Simulation summary

## the reaction Hf(CH3O)* + H* → Hf* + CH3OH* on Hf/N-terminated HfN(100)
rev-vdW-DF2 results
remark: this method puts whole depositions too far uphill
reaction energy (each species adsorbed separately): 2.20 eV

## clean Al-adatom AlN(000-1)-(2×2) surface, reaction GeH4(g) → GeH3* + H* (dissociative adsorption; GeH3 goes to the Al adatom and H to the N rest atom) at an adatom and the nearest rest atom (bare Al and bare N), slab model with a 1.00 nm² lateral cell
RPBE//r²SCAN+rVV10 results
remark: not checked against measurements; other bonds change too; the product isn't quite the equation's
reaction energy (from the separated reactants to the product): -1.72 eV

## elementary step Al(CH<sub>3</sub>CH(CH<sub>2</sub>)CH<sub>3</sub>)F* → CH<sub>3</sub>CH(CH<sub>2</sub>)CH<sub>3</sub>* + AlF* on Ni<sub>2</sub>Al<sub>3</sub>(10-11) (Al termination)
r²SCAN+rVV10//rev-vdW-DF2 results
remark: this method puts whole depositions too far uphill
reaction energy (each species adsorbed separately): -0.22 eV

## the reaction MoBr3* → MoBr2* + Br* on Si-terminated Mo5Si3(110)
RPBE//rev-vdW-DF2 results
remark: this method puts whole depositions too far uphill
reaction energy (each species adsorbed separately): -0.20 eV

## surface decomposition of CH<sub>3</sub>C(CH<sub>3</sub>)NH* to CH<sub>3</sub>C(CH<sub>3</sub>)N* + H* on the Al termination of NiAl(100)
rev-vdW-DF2 results
remark: not checked against measurements
reaction energy (each species adsorbed separately): -0.13 eV

## dissociation of adsorbed H<sub>2</sub> into 2 adsorbed H on Al-terminated RuAl(100) precovered with Cl at 5.6 atoms/nm², slab area 1.07 × 10⁻¹⁴ cm² per cell
RPBE//rev-vdW-DF2 results
remark: not checked against measurements; the search may have missed a lower arrangement of the layer
reaction energy (each species adsorbed separately): -0.40 eV

## amorphous HfAl2O5, reaction Al-O + HCl → Al-Cl + H-O of one molecule with one Al-O bond, at one 1.68 Å bond picked as typical, with the attacked Al bonded to 4 O, and the leaving O to 2 Al at an angle of 139° to the bond
PBE0-D3(BJ) on r²SCAN+rVV10 geometries results
remark: the same calculation in r2SCAN+rVV10 missed its lab check on reaction energies; a learned potential made the glass; other bonds change too; the search is unsure in glasses with a metal; the molecule falls apart with no barrier; the attacked bond doesn't fully break
reaction energy (from the free gas and the empty glass, negative if favourable): 1.25 eV

## hydroxylated rutile SnO<sub>2</sub>(110) with 4.7 terminal and 4.7 bridging OH groups per nm², reaction O-H* + InMe2(dmp) → O-InMe(dmp)* + CH4 (first ligand exchange; dmp = 3-dimethylaminopropyl), slab model with a 1.29 nm² lateral cell
RPBE//r²SCAN+rVV10 results
remark: not checked against measurements; other bonds change too; sensitive to the slab's thickness
reaction energy (from the separated reactants to the separated products): -0.69 eV
reaction energy (from the separated reactants to the adsorbed products, before desorption): -0.62 eV
desorption energy of the gaseous product: -0.07 eV

## decomposition of surface-bound CH<sub>3</sub>OH to surface-bound CH<sub>2</sub>OH and H on Ir(111) with 9.7 coadsorbed O atoms per nm², slab area 1.03 × 10⁻¹⁴ cm² per cell
rev-vdW-DF2 results
remark: not checked against measurements; the layer rearranges into a higher form than its reference, and a lower one may exist; the search may have missed a lower arrangement of the layer
reaction energy (each species adsorbed separately): 0.64 eV

## surface step MoF<sub>5</sub>* + Si* → MoF<sub>4</sub>* + SiF* on the Mo/Si-terminated (110) surface of tetragonal MoSi<sub>2</sub>
optB88-vdW//rev-vdW-DF2 results
remark: this method puts whole depositions too far uphill
reaction energy (each species adsorbed separately): -0.72 eV

## reaction Cu(P(CH3)3)(Cp)* + O* → Cu(cyclo[CCHCHCHCH])(P(CH3)3)* + OH* on Cu(111)
RPBE//rev-vdW-DF2 results
remark: this method puts whole depositions too far uphill; an adsorbate's ring lies on the surface, and has nearly left its metal
reaction energy (each species adsorbed separately): -0.37 eV

## reaction NiCl2* + SiH3* → NiCl* + SiH3Cl* on Ni/Si-terminated NiSi(010) (axes b < a < c)
optB88-vdW//rev-vdW-DF2 results
remark: this method puts whole depositions too far uphill; a pose with a barely broken bond is lower
reaction energy (each species adsorbed separately): -0.01 eV